Computed values

Formula & Space group & Case & Functional & Remark & Result \\
\hline
LaBO3 & - & (010) film, about 8 Å thick, with S for the outermost O & r2SCAN & - & calculated direct gap Eg,dir 2.344 eV \\
Mo2Ta2S7Se & No. 156 & neutral Mo vacancy (site 2 of 2), 36-atom cell & SCAN & - & N(E) within ~0.4 eV of EF 0.366 states/eV per atom \\
Co3Si & P63/mmc & (0001) surface, 5.9 Å film & PBEsol & - & electron work function 5.01 eV \\
WMoC & No. 119 & - & PET-MAD-S 1.6 (machine-learned potential) & - & lowest q = 0 optical phonon frequency ν_opt (minus sign if imaginary) 109.7 1/cm \\
CuPt(110) surface & No. 123 & 3.9 Å film & LDA & doubtful: it includes the strain energy of another functional's geometry & surface formation energy 2.37 J/m² \\
Pd2Se3S & No. 4 & substitutional Te impurity at the S site, 1 in 4 & LDA & doubtful: it includes the strain energy of another functional's geometry & energy of substitution 0.37 eV \\
L12 AgAu3 & Pm-3m & - & PW91 & - & N(E) within ~0.4 eV of EF 0.269 states/eV per atom \\
MgZn2O3 & No. 36 & neutral O vacancy (site 3 of 3), 24-atom cell, from the pure elements & r2SCAN+D4 & doubtful: it includes the strain energy of another functional's geometry & E_f 5.49 eV \\